Computed values

Au6Sb3Te2Se [Cm]; r2SCAN; lowest optical phonon at the zone centre (negative if imaginary) 18.59 cm⁻¹